Calculated properties

Within RPBE//rev-vdW-DF2, the reaction CH3CH(CH3)OH* → CH3C(CH3)OH* + H* on Ru(0001) precovered with 1.9 (Cp) per nm² (1.59 nm² cell) (remark: the clean surface's cell may differ in width) is found to have an ETS(covered) − ETS(clean), both relative to the gas phase of 0.47 eV.

Within ωB97X-D3(BJ), gaseous Ru(CH2CHCH2)(CH3)(cod) (cod: 1,5-cyclooctadiene) is found to have a molecular dipole moment of 1.07 D.

Within LAK on r2SCAN geometries, an In atom (bonded to 5 O; 3.78 Å from the defect) at an O vacancy with one H 2.6 Å away (charge -1; as H on metal; the missing O was bonded to 1 In, 1 Ga and 1 Zn; the metals nearest to the vacant site are In at 1.5 Å, Ga at 1.6 Å, Ga at 2.6 Å, Ga at 3.5 Å and Ga at 3.6 Å) in amorphous-phase InGaZnO₄ (remark: such values missed their lab check, which had only other elements; a learned potential made the glass; the structure isn't a minimum in HSE06; metals trap two of the electrons, and in HSE06 such forms are almost never as stable as charge +1) is found to have a QCC C_Q for In-115 of 245 MHz.

Within LAK ΔSCF on r2SCAN geometries, an O atom (of a hydroxyl; neighbours Ga at 1.97 Å (which has 4 O), Ga at 2.22 Å (5 O), Zn at 2.22 Å (5 O); H at 0.972 Å; 0.97 Å from the defect) at interstitial H (charge -1; as a hydroxyl; nearest metals Ga at 2.2 Å, Zn at 2.5 Å, Ga at 2.5 Å, Ga at 2.7 Å and Ga at 3.1 Å) in a-Ga-Zn-O (cation ratio Ga:Zn = 5:1) (remark: a learned potential made the glass; metals trap two of the electrons; includes a lasting rearrangement of the glass; without the cell's charged background, about 0.2 eV higher per unit of positive charge) is found to have a ΔEB(O 1s) with respect to the pristine-film O average of 0.24 eV.

Within HSE06, the Oᵢ-Si_C complex in 4H-silicon carbide (C_k site, net magnetic moment 1 μB when the charge is +3 and 0 μB when it is +2) (remark: one charge is never the lowest (negative U)) is found to have a (3+/2+) thermodynamic transition level above the valence band edge of 0.09 eV and a (3+/2+) thermodynamic transition level below the conduction band edge of 3.05 eV.

wurtzite AlN with Be on 12.5% of the cation sites and Ti on 12.5% of the cation sites (stress-free, one quasi-random Al36Be6Ti6N48 cell, lowest unconstrained path found for polarization reversal in 48 formula units) was studied in r2SCAN+rVV10 (remark: not checked against measurements), where its ferroelectric switching energy barrier equals 67.4 meV per formula unit.

Randomly placed Sn atoms on Al sites in NiAl in Pm-3m (6.1 per 100 lattice sites, or 12% of the Al sites) was studied in PBEsol, where its crystal density equals 6.62 g cm⁻³ and its ΔV/V0 vs. the defect-free crystal with equal site count (uncertainty ≥ 0.5 percentage points) equals 4.2 %.

An O atom (neighbours Ga at 1.85 Å (which has 5 O), In at 2.08 Å (5 O), In at 2.11 Å (5 O)) in amorphous mixed oxide of indium, gallium and zinc in the atomic proportions 10:1:1 (pristine, quenched model 7, 1 eV broadening, energies calibrated against the measured ZnO peak) was studied in r2SCAN with a full core hole (remark: not checked against measurements; a learned potential made the glass), where its X-ray absorption cross-section σ at O K-edge peak 1 of 2 equals 1.08 Mb and its peak absorption cross section at the oxygen K edge (2nd peak out of 2) equals 0.87 Mb.

The Hf_Al-Ca_Al complex in AlN (aluminum nitride) (charge state 0) was studied in r2SCAN (remark: such values missed their lab check), where its N 1s initial-state CLS (binding-energy scale, perfect-crystal reference) of one atom at a distance of 1.3 Å from the defect centre equals -0.23 eV, its N 1s initial-state CLS (binding-energy scale, perfect-crystal reference) of one atom at a distance of 2.1 Å from the defect centre equals 0.44 eV, its initial-state N 1s core-level binding-energy shift relative to the perfect crystal, averaged over 2 atoms 2.7 Å from the defect center equals -0.98 eV, its N 1s initial-state CLS (binding-energy scale, perfect-crystal reference) of one atom at a distance of 3.1 Å from the defect centre equals 0.29 eV, its N 1s initial-state CLS (binding-energy scale, perfect-crystal reference) of one atom at a distance of 3.2 Å from the defect centre equals 0.29 eV and its N 1s initial-state CLS (binding-energy scale, perfect-crystal reference) of one atom at a distance of 3.7 Å from the defect centre equals -0.78 eV.

Within optB88-vdW//rev-vdW-DF2, the reaction Rh(cod)(Cp)* → Rh(cyclo[CH2CH2CHCHCH2CHCHCH])(Cp)* + H* on Rh(211) precovered with 7.3 CO per nm² (1.78 nm² cell, cod: 1,5-cyclooctadiene) (remark: the same calculation in rev-vdW-DF2 missed its lab check on clean surfaces' barriers; an adsorbate's ring lies on the surface, and has nearly left its metal; the barrier may be far too high, as the path may not begin at the reactant's lowest pose) is found to have an energy barrier for the surface reaction from the adsorbed initial state of 1.11 eV.

Within r2SCAN+rVV10, the band of the symmetric N-C stretch of CH3 bonded to N (the lower in wavenumber of 2 such; one mode per cell) at the reacting site after the step SiMe2(NMe2)2 → SiMe2(NMe2)* + NMe2* on bare α-Al₂O₃(0001) slab (1.4 nm² surface cell) (remark: not checked against measurements; other bonds also changed, which the equation doesn't show; the product may have lower forms) is found to have an infrared intensity per cell for polarization perpendicular to the surface of 28 km/mol.

P hopping between interstitial positions in tetragonal TiAlN₂ in I4₁/amd, No. 141 (ground state P on a N site with the N kicked out, highest saddle point for 3D migration, P coordinated by 2 N, 1 Al and 1 Ti, host Al displaced from lattice sites) was studied in r2SCAN, where its minimum P-N distance equals 1.79 Å, its minimum P-Al distance equals 2.01 Å, its minimum P-Ti distance equals 2.05 Å, its distance from P to the nearest ideal Al lattice site (vacant) equals 1.24 Å and its site-to-site distance d for the P jump equals 1.28 Å.

A Zn atom (bonded to 5 O; 3.00 Å from the defect) at interstitial H (charge +1; as a hydroxyl; nearest metals Ga at 2.4 Å, Ga at 2.4 Å, Ga at 2.8 Å, Zn at 3.0 Å and Ga at 3.1 Å) in amorphous In-Ga-Zn oxide (In:Ga:Zn = 1:4:1) was studied in r2SCAN (remark: such values missed their lab check; a learned potential made the glass; the sign means little, as η is near 1), where its nuclear quadrupole coupling constant C_Q of ⁶⁷Zn equals -28.4 MHz and its asymmetry parameter η of the electric field gradient tensor equals 0.97.

An O atom (bonded to 1 In and 3 Ga; 2.66 Å from the defect) at an O vacancy holding two H (charge +2; as one H on metal and a hydroxyl; the missing O was bonded to 1 In and 2 Ga; nearest metals Ga at 2.0 Å, Ga at 2.1 Å, In at 2.4 Å, In at 3.0 Å and Ga at 3.7 Å) in a-In-Ga-O (cation ratio In:Ga = 2:1) was studied in LAK on r2SCAN geometries (remark: such values missed their lab check; a learned potential made the glass), where its NQCC C_Q for ¹⁷O equals 2.08 MHz.

SiH3(NMe2) adsorbed on bare TiC(100) (coverage 0.82 per nm², reacted: split into SiC2H8N (on C and Ti) and H (on C), 1 Si-H bond opened) was studied in vdW-DF2 (remark: the same calculation in r2SCAN+rVV10 missed its lab check; other products may be lower), where its reactive adsorption energy relative to the gas-phase molecule (negative = exothermic) equals -1.68 eV.

Within HSE06, an N vacancy near the interface of SiO2 on Si3N4 (model 2) (0.4 Å from interface 2 in a-SiO₂, coordinated by 3 Si) (remark: one site in one model; a metastable level; includes a wider rearrangement of the stack; the defect moves or rebonds away from this site; this method missed its lab check) is found to have a defect level (+1/0) above EV of a-Si₃N₄ of 2.90 eV, an EC − Et (+1/0, a-Si₃N₄) of 1.55 eV, a defect level (+1/0) above EV of a-SiO₂ of 5.52 eV and an EC − Et (+1/0, a-SiO₂) of 1.95 eV.

The reaction Si-H + HCl → Si-Cl + H2 of one molecule with one Si-H bond in H₁₂Si₁₀₈ model of a-Si:H with 10% H (3-bond average, typical sites) was studied in rev-vdW-DF2 on r2SCAN+rVV10 geometries (remark: barely checked against measurements; a learned potential made the glass; some cells of the glass have a lower form; probably about 0.2 eV too low, to judge by coupled cluster on molecules), where its transition-state energy relative to the gas-phase molecule and pristine glass equals 1.10 eV.

the dissociation of adsorbed Al(CH₃)₃ into adsorbed Al(CH₃)₂ and CH₃ on the Al-terminated Ni₂Al₃(101̄1) surface was studied in RPBE//rev-vdW-DF2 (remark: this method puts whole depositions too far uphill), where its reaction energy at infinite separation of the adsorbed species equals -0.65 eV.

Within r2SCAN+rVV10, a C atom (bonded to 3 H and S) of intact adsorbed MeSH on bare monoclinic-phase HfO₂ (1̄11) substrate (adsorbate coverage of 0.76 per nm²) (remark: at best metastable, as a reacted form is lower) is found to have a d(C–H) of 1.09 Å, a d(C–S) of 1.81 Å and a height along the surface normal, measured from the adsorbate-free slab's topmost heavy atom of 1.9 Å.

Rh_i in amorphous GeO₂ (q = -1, EF = Eg/2 above the VBM, average of the lowest-energy sites of all cells) was studied in PBEsol on r2SCAN geometries (remark: not checked against measurements; a learned potential made the glass), where its solution energy referenced to bulk Rh equals 3.59 eV and its solution energy (atomic Rh reference) equals -3.08 eV.

Se_Ta at the unstable stacking fault along the 1/2[11̄1] slip path on (110) in cubic Ta (tantalum metal) in Im3̄m, No. 229 was studied in r2SCAN, where its Q_Bader(Se), site nearest the fault plane equals -1.20 e, its nearest-neighbour distance of Se at the site closest to the fault plane equals 2.741 Å, its Bader charge of Se far from the fault equals -1.12 e, its shortest bond length of Se in the bulk-like region away from the fault equals 2.874 Å and its relaxation volume Ω_rel in the bulk-like region distant from the fault equals -1.5 Å³.

Within HSE06-D3(BJ)//r2SCAN+rVV10, the reaction Zn-O-H* + SiH3(NiPr2) → Zn-O-SiH3* + HNiPr2 (next cycle's ligand exchange; following O-H* + ZnMe2 → O-ZnMe* + CH4 and then O-ZnMe* + H2O → O-Zn(OH)* + CH4; the grafted Zn is bonded to one O and one OH of the surface) on α-cristobalite SiO2(101) with 4.9 single silanols per nm² (1.63 nm² cell) (remark: the reference surface relaxed to a lower form) is found to have a calculated band gap of the thin slab before the reaction step (surface states included) of 6.74 eV, a vacuum-aligned highest occupied eigenvalue of the initial slab of -8.24 eV, a lowest unoccupied eigenvalue of the slab prior to the step (E_vac = 0) of -1.49 eV, a calculated E_LUMO − E_HOMO of the thin slab after the step (surface states counted, any volatile product removed) of 6.82 eV, a post-reaction HOMO level of the slab relative to E_vac (any gaseous by-product removed) of -8.26 eV and a lowest unoccupied orbital energy of the slab on the vacuum scale after the step, once any gaseous product has left of -1.44 eV.

Mo((CH3)3CN)2(N(CH3)2)2 adsorbed on Mo(321) precovered with 7.8 H per nm² (1.67 nm² cell) was studied in r2SCAN+rVV10//rev-vdW-DF2 (remark: the same calculation in rev-vdW-DF2 missed its lab check on clean surfaces; an adsorbed state may be short-lived), where its change in adsorption energy relative to the clean surface (positive = weaker binding) equals 0.58 eV.

the gas-phase dissociation SbCl2(OiPr) → SbCl2 + OiPr was studied in ωB97M-V//ωB97X-D3(BJ) (remark: not checked against measurements), where its ΔE_diss(0 K) equals 3.17 eV.